Simulation summary

Formula & System & Method & Remark & Quadrupole interaction constant eQV_zz/h for zirconium-91 [MHz] & η_EFG \\
\hline
monoclinic ZrO2 & Ta on the Zr site neighboring N on the O site, charge -1, spin 1/2, on the O site with 4 Zr at a mean 2.21 Å, about C1 symmetry, nucleus: Zr with 6 O at 2.07 to 2.32 Å and 1 N at 2.19 Å, 3.26 Å from the atom with the most spin & DFT-HSE06 & not checked against measurements & 29.2 & 0.75 \\